DFT results

Task: estimate the LDA, by the generalised Bloch theorem result for CoIr (I41/amd, No. 141).
Answer: spin-spiral energy gain over the lowest collinear state from the generalized Bloch theorem 0.0 meV per magnetic atom

Q: What does LDA+U, by the generalised Bloch theorem give for AgNiFeSnO5 (Pmn21, No. 31)?
A: The spin-spiral energy gain over the lowest collinear state from the generalized Bloch theorem is 7.1 meV per magnetic atom and the spin-spiral modulation wavelength with generalized Bloch boundary conditions is 12 angstrom.

Q: What does LDA+U, by the generalised Bloch theorem give for LiCuMgCrO4 (P2/m, No. 10)?
A: The spin-spiral energy gain over the lowest collinear state from the generalized Bloch theorem is 0.3 meV per magnetic atom.

Task: estimate the LDA+U, by the generalised Bloch theorem result for Fe2AlMoO6 (R3, No. 146).
Answer: spin-spiral energy gain over the lowest collinear state from the generalized Bloch theorem 2.1 meV per magnetic atom and spin-spiral modulation wavelength with generalized Bloch boundary conditions 21 angstrom